Within vdW-DF-C09, Ga2Ni2LaMg in P-3m1, No. 164 (ε_biax = +0.8% in the (0001) plane) is found to have a DOS near EF (about ±0.2 eV) of 0.626 states/eV per atom, an E_strain of 1.438 meV atom⁻¹ and a half-trace of the in-plane stress tensor (compression negative) of 1.613 GPa. InPd4 in Imma, No. 74 was studied in PET-OMat-S (machine-learned potential), where its lowest optical phonon frequency at Γ (imaginary shown as negative) equals -47.47 cm^-1. Within PBEsol+DMFT, PdCuAsO in P4/nmm (+1.5% biaxial strain in the (001) plane) is found to have a calculated band-gap energy of 0.00 eV. InTi4O3 in P63/mmc, No. 194 was studied in MACE-MPA-0 (machine-learned potential) (remark: without LO-TO splitting), where its highest Γ-point phonon frequency equals 413 cm^-1.